Simulation summary

At the PET-MAD-S 1.6 (machine-learned potential) level, La4Zn2Ga (R-3m) (remark: without LO-TO splitting) shows a highest-frequency Γ mode without LO–TO splitting of 131 cm⁻¹.
At the DD-PBE0 level, ordered Cd$_{0.75}$Hg$_{0.25}$S (Amm2, orthorhombic) (biaxial ε$_{∥}$ = +1.5%, (010) plane) shows a theoretical E$_{g}$ of 1.52 eV.
According to r2SCAN+D3(BJ), C12H24N2S2 (P-1) (at 4.5 GPa) has a distance from sulfur to the furthest atom in its first coordination sphere of 1.663 angstrom and a volumetric strain of -18.30 %.
At the r2SCAN+rVV10 level, ZrPt3Se6Te2 (P3m1) shows an average volume per atom of 23.4 Å^3/atom.
According to optB88-vdW, LaFeSi (P4/nmm, tetragonal) (biaxial ε$_{∥}$ = +1.5%, (100) plane) has an average volume per atom of 20.3 Å^3/atom.
At the BEEF-vdW level, BaCuAg$_{2}$In (I4mm, tetragonal) (-1.5% uniaxial deformation along [001]) shows an average DOS within approximately ±0.2 eV of the Fermi level of 0.451 states/eV per atom.
At the PBE0 level, N$_{2}$S$_{7}$ (P$\bar{1}$, triclinic) shows a theoretical E$_{g}$ of 3.73 eV.
According to HSE06 hybrid DFT, CaScSeS (R3m) has an average DOS within approximately ±0.2 eV of the Fermi level of 0.345 states/eV per atom and an average electron speed at the Fermi level of 6.056 10⁵ m/s.